When monoclinic BeInAlTe<sub>2</sub>Se<sub>2</sub> (#5) is calculated with DFT-HSE06 (remark: doubtful: it includes the strain energy of another functional's geometry), the energy of mixing from BeInAlSe4 and BeInAlTe4 in the I-4 structure is 14.21 meV/atom.